{"compound": "tetragonal In2 Pd8 S1", "space_group": "P4/mmm", "method": "DFT-r2SCAN", "average Pd Bader charge [e]": -0.16, "average In Bader charge [e]": 0.86, "average S Bader charge [e]": -0.41}
{"compound": "EuNi9Ge4", "space_group": "I4/mcm", "method": "DFT-r2SCAN", "average Eu Bader charge [e]": 1.43, "average Ni Bader charge [e]": -0.16, "average Ge Bader charge [e]": 0.01}
{"compound": "TiW", "space_group": "P4/nmm", "method": "DFT-r2SCAN", "average Ti Bader charge [e]": 0.90, "average W Bader charge [e]": -0.90}
{"compound": "monoclinic Rh2 Sb2 Sr1", "space_group": "C2/m", "method": "DFT-r2SCAN", "average Sr Bader charge [e]": 1.44, "average Rh Bader charge [e]": -0.71, "average Sb Bader charge [e]": -0.01}
{"compound": "tetragonal Sn8 Sr1", "space_group": "I4/mmm", "method": "DFT-r2SCAN", "average Sr Bader charge [e]": 1.36, "average Sn Bader charge [e]": -0.17}
{"compound": "Ba4Y2Cu6O13", "space_group": "Fmmm", "method": "r2SCAN+U", "average Ba Bader charge [e]": 1.55, "average Y Bader charge [e]": 2.24, "average Cu Bader charge [e]": 1.01, "average O Bader charge [e]": -1.29}
{"compound": "trigonal Cl6 In1 Mn1 Pu1", "space_group": "P-31c", "method": "r2SCAN+U", "average Mn Bader charge [e]": 1.46, "average In Bader charge [e]": 0.85, "average Pu Bader charge [e]": 2.07, "average Cl Bader charge [e]": -0.73}
{"compound": "ZnMnCr2O6", "space_group": "R3", "method": "r2SCAN+U", "average Zn Bader charge [e]": 1.38, "average Mn Bader charge [e]": 1.98, "average Cr Bader charge [e]": 1.89, "average O Bader charge [e]": -1.19}
{"compound": "monoclinic C8H8OS", "space_group": "P2_1/c", "method": "r2SCAN+rVV10", "average C Bader charge [e]": 0.05, "average H Bader charge [e]": 0.08, "average O Bader charge [e]": -1.21, "average S Bader charge [e]": 0.18}
{"compound": "ZrMnGe2", "space_group": "P4/nmm", "method": "DFT-r2SCAN", "average Zr Bader charge [e]": 1.52, "average Mn Bader charge [e]": 0.32, "average Ge Bader charge [e]": -0.92}
{"compound": "Y3PdIn2Al3", "space_group": "P-62m", "method": "DFT-r2SCAN", "average Y Bader charge [e]": 1.58, "average Pd Bader charge [e]": -2.50, "average In Bader charge [e]": -1.79, "average Al Bader charge [e]": 0.45}
{"compound": "tetragonal Cd1 Mg3 Y4", "space_group": "P4/mmm", "method": "DFT-r2SCAN", "average Y Bader charge [e]": 1.15, "average Mg Bader charge [e]": -0.94, "average Cd Bader charge [e]": -1.77}